Calculations on Ba₈SrAu₅ [#12] with r2SCAN meta-GGA yield a site moments (Sr) of 0.07 μB.

Calculations on Fe₄Al [#87] with r2SCAN meta-GGA yield a site moments (Fe) of 2.69 μB and a site moments (Al) of -0.12 μB.

With r2SCAN meta-GGA, we obtain for Eu6AsO12 [R-3] a site moments (Eu) of 5.88 μB.

Calculations on Mn₂Co₄Zn₂C [#139] with r2SCAN meta-GGA yield a site moments (Mn) of 2.72 μB, a site moments (Co) of 1.37 μB, a site moments (Zn) of -0.08 μB and a site moments (C) of -0.26 μB.

Calculations on CoNi₅Rh₂ [#55] with r2SCAN meta-GGA yield a site moments (Co) of 2.18 μB and a site moments (Rh) of 0.89 μB.

Calculations on Na₂EuGe₆O₁₄ [#5] with r2SCAN meta-GGA yield a site moments (Eu) of 6.63 μB.

With r2SCAN meta-GGA, we obtain for Ag₄TeF₁₀ [#87] a site moments (Ag) of 0.33 μB.

With r2SCAN meta-GGA, we obtain for ScTiGe [#189] a site moments (Sc) of 0.06 μB.